Calculated properties

| Crystal | Space group | System | Functional | Remark | Result | measured |
|---|---|---|---|---|---|---|
| Bi$_{4}$Te$_{5}$S | Cm, monoclinic | - | r2SCAN+rVV10 | without LO-TO splitting | highest-frequency Γ mode without LO–TO splitting 208 cm⁻¹ | - |
| aeschynite-type calcium metatantalate | - | - | DD-r2SCANH with spin-orbit coupling | - | theoretical band gap 5.95 eV | CaTa2O6 (phase not stated): band gap = 4.0 eV |
| Cu3SnP7 | P21/m | - | r2SCAN | - | calculated density 4.50 g/cm³; energy above the convex hull of competing phases 19 meV/atom; atomisation energy per atom 3.67 eV per atom | - |
| Ti$_{4}$Co$_{3}$ | R$\bar{3}$, rhombohedral | - | r2SCAN | - | formation energy from the elements -0.28 eV per atom | - |
| Cu$_{2}$InS$_{3}$ | Cc, monoclinic | temperature: 300, mass of: In, mass: 63.5 | Boltzmann equation in r2SCAN, with In's mass set to 63.5 | without scattering by electrons; metallic, and in good metals electrons carry most of the heat; the lattice part leaves out scattering by electrons, so may be too high | orientation-averaged phonon thermal conductivity at 300 K from the Boltzmann transport equation using r²SCAN and a modified mass for one element 15.42 W/m·K; maximum directional κ$_{L}$ at 300 K from the r2SCAN phonon Boltzmann transport equation with one element's mass modified 16.40 W/m·K; smallest principal component of the lattice thermal conductivity tensor at 300 K from the Boltzmann transport equation with r²SCAN and a modified mass for one element 14.89 W/m·K; r2SCAN-BTE phonon thermal conductivity anisotropy factor (highest/lowest direction) at 300 K after changing the atomic mass of one element 1.10; direction-averaged κ$_{L}$ at 300 K without isotope scattering (r2SCAN phonon BTE, modified atomic mass for one element) 15.57 W/m·K; lattice thermal conductivity along the a axis at 300 K from the Boltzmann transport equation in r2SCAN with the atomic mass of one element changed 15.27 W/m·K | - |
| Cu2InAlTe4 | I-4 | - | DD-r2SCANH with spin-orbit coupling | - | DD-r2SCANH minimum direct gap minus fundamental gap 0.00 eV | - |
| Ti$_{3}$Zn$_{2}$Ga | Cmmm, orthorhombic | - | PBEsol | - | net spin moment 0.00 μB per atom | - |
| manganese tellurite (MnTeO$_{3}$) | Pnma, orthorhombic | (001) facet | r2SCAN+U | - | ionisation energy 5.50 eV | - |
| Ti2TaC3 | P-3m1 | - | r2SCAN | - | atomic volume 10.5 Å³/atom | - |
| Ti$_{2}$NbO$_{6}$ | P4$_{2}$/mnm, tetragonal | - | r2SCAN | - | formation energy from the elements -3.14 eV per atom | - |
| chalcopyrite cadmium tin arsenide | - | - | r2SCAN+rVV10 | - | modulus of rigidity 25 GPa; Young's modulus 66 GPa | Young's modulus = 75.3 GPa |
| Y$_{3}$Te$_{4}$ | C2/m, monoclinic | - | r2SCAN+rVV10 | - | reflectance difference between polarizations at 633 nm 6 points; ⟨ε$_{2}$^inter⟩ (λ = 800–2500 nm) 2.5; volume-normalized absorption cross-section of a small spherical particle in water, averaged over λ = 700–1350 nm 10.7 μm² per μm³; volume-normalized absorption cross-section of a small spherical particle in water, averaged over λ = 400–700 nm 7.2 μm² per μm³ | - |
| α-zirconium(IV) sulfate | - | - | r2SCAN | - | calculated density 3.63 g/cm³; energy above the convex hull of competing phases -108 meV/atom; atomisation energy per atom 5.16 eV per atom | density = 3.68 g/cm³ (α, single crystal, X-ray density, X-ray diffraction) |
| body-centered cubic sulphur hexafluoride | - | (211) facet | r2SCAN+rVV10 | - | γ$_{surf}$ 0.04 J/m2 | - |
| MgTi2O5 | Cmcm | - | a learned potential, Reuss's bound at 300 K, on a structure that the potential relaxed and DFT didn't | - | MLIP-predicted bulk modulus (Reuss average) at 300 K 172.8 GPa | bulk modulus = 158 GPa (karrooite (pseudobrookite type), disordered cations, K' fixed at 4, high-pressure X-ray diffraction) |
| copper(II) gallate (CuGa$_{2}$O$_{4}$) | I4$_{1}$/amd, tetragonal | - | r2SCAN+U | - | net spin moment 0.00 μB per atom | - |
| La$_{3}$SbTe$_{3}$ | P2$_{1}$/m, monoclinic | - | r2SCAN+rVV10 | - | formation energy from the elements -1.68 eV per atom | - |
| Cu$_{2}$HgGeTe$_{2}$Se$_{2}$ | C2, monoclinic | - | r2SCAN | - | τ$_{4ph}$⁻¹/τ$_{tot}$⁻¹ for heat-carrying modes (r2SCAN-BTE, T = 300 K) 20.1 %; phonon mean-free-path at a normalised accumulated thermal conductivity of 0.5 at 300 K (Peierls–Boltzmann equation, r²SCAN) 75.3 nm | - |
| Hf$_{3}$GaC$_{2}$ | P6$_{3}$/mmc, hexagonal | - | r2SCAN | - | net spin moment 0.00 μB per atom | - |
| CdBr | C2/m | - | HSE06 | - | net spin moment 0.00 μB per atom | - |
| Sr$_{6}$HfO$_{8}$ | Fm$\bar{3}$m, cubic | - | HSE06 | - | κ$_{lat}$ (a axis, 600 K, HSE06 BTE) 2.37 W/m·K; bb component of the lattice thermal conductivity tensor at 600 K (BTE with HSE06 force constants) 2.37 W/m·K; κ$_{L}$ along c at 600 K (HSE06, phonon BTE) 2.37 W/m·K; κ-weighted median phonon MFP (HSE06, BTE, 600 K) 16.0 nm; mean lattice contribution to the thermal conductivity at 600 K with all elements monoisotopic (Boltzmann equation, HSE06) 2.38 W/m·K; 4ph share of the total scattering rate of heat-carrying phonons at 600 K (HSE06 phonon BTE) 10.2 % | - |
| cubic BAs | F-43m | - | r2SCAN | - | high-frequency dielectric constant ε$_{∞}$ (r2SCAN) 9.30 | - |
| beta-tantalum oxynitride | - | - | r2SCANh | - | electronic contribution to the dielectric constant 7.36; lowest optical phonon frequency at Γ 132 cm⁻¹; maximum phonon frequency ω$_{max}$ at Γ (with NAC) 860 cm⁻¹ | - |
| LuCu$_{2}$ | I4/mmm, tetragonal | - | r2SCAN | - | calculated density 10.23 g/cm³; energy above the convex hull of competing phases 64 meV/atom; atomisation energy per atom 4.23 eV per atom; D(E$_{F}$) 0.34 per eV per atom | - |
| kochkarite (PbBi$_{4}$Te$_{7}$) | P$\bar{3}$m1, trigonal | temperature: 600, bands: hse06 | Boltzmann transport at a constant relaxation time (r2SCAN's bands fitted to HSE06's, with spin-orbit coupling) | - | Seebeck coefficient S at 600 K and zero doping 83 μV/K | - |
| LaHgAl | C2/m, monoclinic | - | r2SCAN | - | formation energy from the elements -0.56 eV per atom | - |
| Dy$_{3}$MgIn | Cmcm, orthorhombic | (100) facet | r2SCAN | - | E$_{vac}$ − E$_{F}$ 3.44 eV | - |
| LiRu$_{2}$Si | Fm$\bar{3}$m, cubic | - | linear response in r2SCAN | - | λ 0.771 | - |
| SrAu$_{4}$Zn$_{6}$ | P$\bar{6}$m2, hexagonal | (30$\bar{3}$1) facet | r2SCAN | - | γ$_{surf}$ 0.89 J/m2 | - |
| MgTiIn$_{2}$ | P4/mmm, tetragonal | wavelength: 633, thickness: 10 | PBEsol, for the best-conducting or the mean polarisation | above a zero of ε1 at 0.78 eV that is too damped to count | first plasmon energy E$_{p}$ (best-conducting or mean polarisation) 12.53 eV | - |
| CuZn$_{2}$GaS$_{4}$ | I$\bar{4}$2m, tetragonal | - | r2SCAN+rVV10 | - | r2SCAN Boltzmann-transport lattice thermal conductivity κ$_{l}$ along the best-conducting direction at 300 K 18.31 W/m·K; Δκ$_{L}$/κ$_{L}$ from natural to isotopically pure composition (r2SCAN+vdW, 300 K) 1.91 % | - |
| GeAsS | P$\bar{1}$, triclinic | - | r2SCAN+rVV10 | - | calculated density 4.11 g/cm³; energy above the convex hull of competing phases 80 meV/atom; atomisation energy per atom 3.57 eV per atom | - |